We ran DFT-PBEsol on β-Sn3N4 and found that its second-order elastic constant C44 is 33.78 GPa.
When hexagonal Mg4AsCl5 [P-62m, #189] is calculated with DFT-PBEsol, the second-order elastic constant C44 is 15.82 GPa and the Hill-averaged Poisson ratio is 0.355.
We ran SevenNet-0 (machine-learned potential) on trigonal GaAlNP [P3m1, #156] and found that its second-order elastic constant C44 is 35.26 GPa, its Hill-averaged Poisson ratio is 0.340, its calculated Vickers hardness (empirical relation) is 4.806 GPa, its longitudinal wave speed cL in a polycrystal is 6.013 km s⁻¹, its polycrystalline shear wave velocity is 2.964 km s⁻¹ and its Debye temperature (elastic) is 391.3 K.
When tetragonal MoO3 [P4/nmm, #129] is calculated with DFT-PBE (remark: doubtful), the second-order elastic constant C44 is 31.37 GPa, the Hill-averaged Poisson ratio is 0.192, the longitudinal wave speed cL in a polycrystal is 5.947 km s⁻¹, the polycrystalline shear wave velocity is 3.671 km s⁻¹ and the Debye temperature (elastic) is 490.1 K. Experimentally, MoO3 (Pnma) has a Debye temperature of 340 K (calorimetric, specific heat).
We ran PET-OMAD-S (machine-learned potential) on hexagonal AgMg2 [P63/mmc, #194] and found that its second-order elastic constant C44 is 1.85 GPa, its highest Γ-point phonon frequency of the simulation cell is 454.7 1/cm and its Hill-averaged Poisson ratio is 0.398.
When rhombohedral Al5P4As [R3m, #160] is calculated with SevenNet-l3i5 (machine-learned potential), the second-order elastic constant C44 is 34.00 GPa, the Hill-averaged Poisson ratio is 0.295, the calculated Vickers hardness (empirical relation) is 5.940 GPa, the longitudinal wave speed cL in a polycrystal is 7.206 km s⁻¹, the polycrystalline shear wave velocity is 3.886 km s⁻¹ and the Debye temperature (elastic) is 466.1 K.
When tetragonal In5P3As2 [I-4m2, #119] is calculated with PET-OMat-S (machine-learned potential), the second-order elastic constant C44 is 38.31 GPa, the Hill-averaged Poisson ratio is 0.272, the calculated Vickers hardness (empirical relation) is 4.376 GPa, the longitudinal wave speed cL in a polycrystal is 4.344 km s⁻¹, the polycrystalline shear wave velocity is 2.432 km s⁻¹ and the Debye temperature (elastic) is 266.4 K.
We ran GFN1-xTB (tight binding) on rhombohedral InGaAl2P4 [R3m, #160] and found that its second-order elastic constant C44 is 28.96 GPa.
When Ti2HfCN2 [P3m1] is calculated with MACE-MPA-0 (machine-learned potential), the second-order elastic constant C44 is 185.3 GPa and the Hill-averaged Poisson ratio is 0.238.
When cubic CaMgGe [F-43m, #216] is calculated with DFT-PBE, the second-order elastic constant C44 is 23.12 GPa, the Hill-averaged Poisson ratio is 0.219, the longitudinal wave speed cL in a polycrystal is 5.213 km s⁻¹, the polycrystalline shear wave velocity is 3.126 km s⁻¹ and the Debye temperature (elastic) is 347.0 K.
When rhombohedral Ag3TeS3Cl [R3m, #160] is calculated with PET-OMat-S+D3(BJ) (machine-learned potential), the second-order elastic constant C44 is 3.40 GPa, the highest Γ-point phonon frequency of the simulation cell is 348.5 1/cm, the Hill-averaged Poisson ratio is 0.417, the longitudinal wave speed cL in a polycrystal is 3.200 km s⁻¹, the polycrystalline shear wave velocity is 1.206 km s⁻¹ and the Debye temperature (elastic) is 140.8 K.
When trigonal Pb3SSeTe [P3m1, #156] is calculated with PET-MAD-S 1.6 (machine-learned potential), the second-order elastic constant C44 is 37.37 GPa, the Hill-averaged Poisson ratio is 0.286, the longitudinal wave speed cL in a polycrystal is 3.154 km s⁻¹, the polycrystalline shear wave velocity is 1.727 km s⁻¹ and the Debye temperature (elastic) is 183.7 K.